W2Mo2S7Se (P3m1), -2% biaxial strain in the (0001) plane / GFN1-xTB (tight binding) (remark: doubtful: it relaxed to a cell whose proportions differ from the given one's by over 8%) / mean electron effective mass: 1.00 m_e
Cu (Fm-3m) / AM05 / elastic constant C44: 95.51 GPa / Poisson's ratio (Hill average): 0.336 / longitudinal speed of sound in a polycrystal: 5.122 km/s / transverse speed of sound in a polycrystal: 2.546 km/s / elastic Debye temperature: 378.8 K; vs expt.: C44 = 75.3 GPa (fcc, single crystal, 298 K), Poisson's ratio = 0.33 (fcc, approximate), longitudinal speed of sound = 5010 m/s (298 K, rolled), transverse speed of sound = 2.27 km/s (298 K), Debye temperature = 343 K (low-temperature value)